DFT results

## MgTa2O6 (P42/mnm), neutral Mg vacancy, Mg-rich
r2SCAN meta-GGA results
unrelaxed formation energy: 10.63 eV
change of net moment: 0.0 μB

## MgBaSi (P4/nmm), neutral barium vacancy (VBa), in the barium-rich limit
r2SCAN meta-GGA results
unrelaxed formation energy: 2.92 eV